ordered Cs₀.₅Na₀.₅Cl (P4/nmm) by MACE-MPA-0+D3(BJ) (machine-learned potential) (remark: without LO-TO splitting) → highest phonon wavenumber at q = 0 (without LO–TO splitting) 233 cm-1
CaZn₂PCl₃ (Pm) by PET-OMAD-S+D3(BJ) (machine-learned potential) (remark: without LO-TO splitting) → highest phonon wavenumber at q = 0 (without LO–TO splitting) 382 cm-1
L12 TaRh₃ (Pm3̄m) by HSE06 hybrid DFT (remark: without LO-TO splitting) → highest phonon wavenumber at q = 0 (without LO–TO splitting) 243 cm-1
In2Ga4NP4As (P1), +1% biaxial strain in the (100) plane by DFT (PBEsol) (remark: without LO-TO splitting) → highest phonon wavenumber at q = 0 (without LO–TO splitting) 525 cm-1